Computed values

DFT-r2SCAN gives Ge11Si in Cm a computed Eg of 0.49 eV. DFT-PBE gives Al8FeCa3Ba2 in R3m a volume of 24.2 Å3/atom. DFT-PBE gives rock-salt GaAs (in the unit cell of AlAs) a near-Fermi-level density of states (DOS, window half-width ≈ 0.2 eV) of 0.524 states/eV per atom and an average band velocity magnitude at EF of 9.552 10⁵ m/s. PBE+U predicts that Gd3EuB24 in P4/mmm has a total magnetic moment per atom of 0.01 μB/atom. DFT-PBEsol predicts that GaInP2 in P3m1 has a computed Eg of 0.52 eV. As measured, GaInP2 (phase not stated) has a band gap of 1.83 eV (p-type layer in tandem cell). WC gives ZrHfSiGe in Pm ((001) biaxial strain, ε = +1%) a near-Fermi-level density of states (DOS, window half-width ≈ 0.2 eV) of 0.308 states/eV per atom. DFT (LDA) gives Sr2ScTaO6 in P4/mmm (remark: doubtful) a mh* (harmonic average over directions) of 1.380 m_0. WC gives 4H-ZnSe a computed direct band gap of 1.216 eV. In the lab, ZnSe (cubic, F-43m) shows a band gap of 2.8 eV. PBE+D3(BJ) gives alpha-MgCl2 a bulk modulus B0 of 23 GPa. rev-vdW-DF2 gives hexagonal GaInO3 in P63/mmc ((0001) plane strained biaxially by +2%, remaining dimensions unchanged) a mh* (harmonic average over directions) of 1.565 m_0. mBJ gives GeSiO4 in Cmmm a computed Eg of 4.28 eV. DFT-r2SCAN gives Nb2FePt3 in R-3m (remark: not the ground state) a near-Fermi-level density of states (DOS, window half-width ≈ 0.2 eV) of 0.728 states/eV per atom, a spin polarisation in the vicinity of the Fermi level of -5.58 % and a maximum spin magnetic moment on a single atom of 3.125 μ_B. PBE+U gives BiTiLa2O6 in R3 a total magnetic moment per atom of 0.10 μB/atom. DFT (LDA) predicts that Te2MoO9 in P4/mmm (remark: doubtful) has a heat of formation of -1.45 eV/atom. PET-MAD-S 1.6 (machine-learned potential) gives Mg6S3Se2Te in P3m1 a volume of 25.5 Å3/atom. DFT-PBE gives TaNiAl2 in I4/mmm a near-Fermi-level density of states (DOS, window half-width ≈ 0.2 eV) of 0.893 states/eV per atom and an average band velocity magnitude at EF of 2.523 10⁵ m/s. PET-OMAD-S (machine-learned potential) predicts that B3N2P in Imm2 has a volume of 7.6 Å3/atom. DFT-PBE predicts that NiCo2PdO4 in P2/m has a shortest bond length from O to its first coordination sphere of 1.868 Å and a longest O–X distance (X = first-shell neighbor) of 1.972 Å. DFT-PBEsol gives Mg4NAsCl2 in I-4m2 an average electron effective mass of 0.20 m_0. DFT-PBE predicts that SnSi3 in P3m1 (in the unit cell of GeSi3) has a near-Fermi-level density of states (DOS, window half-width ≈ 0.2 eV) of 0.103 states/eV per atom. PBE0@PBE predicts that Mg2CdZn3Se6 in P3m1 (+0.5% biaxial strain in the (11-20) plane) has a computed direct band gap of 2.742 eV. DFT-PBEsol predicts that YScGaN3 in P3m1 (on the lattice of YScInN3) has a computed Eg of 0.87 eV. PW91 predicts that Na4Cl3Br in I4/mmm (remark: doubtful: it includes the strain energy of another functional's geometry) has a heat of formation of -1.83 eV/atom. HSE03 gives Ti2SrBaO6 in Fm-3m (+1.12% shear deformation between [001] and [110]) a computed Eg of 2.87 eV. When Ba0.5Sr0.5TiO3 (alloy, Pm-3m) is measured, the optical gap is 3.05 eV (film, spin-coated at 5500 rpm on Si, annealed at 850 C, Tauc plot from reflectance). optB88-vdW gives Sb4NBr in P3m1 a volume of 26.8 Å3/atom. DFT-PBEsol predicts that Ga2ScYO6 in P-3m1 ((10-10) biaxial strain, ε = -3%) has a mh* (harmonic average over directions) of 1.108 m_0, an elastic strain energy of 18.52 meV atom⁻¹ and an average in-plane normal stress (+ tensile, − compressive) of -8.454 GPa. DFT (LDA) gives MoAl5 in P6322 a near-Fermi-level density of states (DOS, window half-width ≈ 0.4 eV) of 0.194 states/eV per atom. DFT-PBE gives Ti2MoPtSi4 in Pm (remark: doubtful: it includes the strain energy of another functional's geometry) a heat of formation of -0.47 eV/atom. PBEsol0 predicts that TiZrPb2O6 in Pmm2 (-4.5% strain along the [010] axis, no transverse cell relaxation) has a computed Eg of 4.02 eV. PET-OMAD-S (machine-learned potential) gives NbTaSb2O10 in Pm ((100) biaxial strain, ε = -0.75%) a volume of 13.7 Å3/atom. rev-vdW-DF2 gives MnSSe in P2/m a total magnetic moment per atom of 0.90 μB/atom. HSE06@PBE gives NbTaLi2O6 in R3 (at 2.5 GPa) a computed direct band gap of 6.033 eV.